DFT results

formula; system; functional; remark; EA (bulk band edge, mean of both faces) [eV]
a free-standing (100) film of 16 cation layers cut from tetragonal (P42/nmc) HfO2; indexed on a 3.6 × 3.6 × 5.2 Å cell, bare; r²SCAN+rVV10; "not checked against measurements; the k-mesh can miss a band edge"; 1.03
freestanding (110)-oriented monoclinic ZrO2 (P21/c) thin film with a thickness of 8 cation layers; bare slab subjected to a biaxial strain of -3%; one-shot HSE06 on r²SCAN+rVV10 orbitals and geometries; "not checked against measurements; the k-mesh can miss a band edge"; 1.29
unsupported 6-cation-layer (010) slab cleaved from ferroelectric o-Hf0.5Zr0.5O2 (Pca21); 1 HCl adsorbed for every 27 Å² of each face, alternately stacked Hf and Zr planes, polar direction parallel to c; r²SCAN+rVV10; "not checked against measurements; sensitive to the arrangement of H; the k-mesh can miss a band edge"; 3.69